Task: estimate the SevenNet-0 (machine-learned potential) result for V4NiPd (P2/m).
Answer: maximum zone-centre phonon frequency ω_max of the modelled cell 243.9 1/cm

Task: estimate the DFT-r2SCAN result for Sr2IrPtC2 (Pmmm).
Answer: N(E) within ~0.4 eV of E_F 0.367 states/eV per atom and maximum zone-centre phonon frequency ω_max of the modelled cell 968.1 1/cm

Q: What does DFT-r2SCAN give for Zr4AgSnC2 (P-6m2, no. 187)?
A: The density is 7.196 g/cm3, the avg. NN distance r_NN is 2.500 Å, the a-axis length is 3.340 Å, the unit cell dimension c is 14.71 Å and the average Ag-site bond length (6 nearest neighbors) is 3.071 Å.

Task: estimate the DFT-PBEsol result for InZnAs2 (P2/m, no. 10).
Answer: softest optical mode frequency at q = 0 (negative if unstable) 54.53 1/cm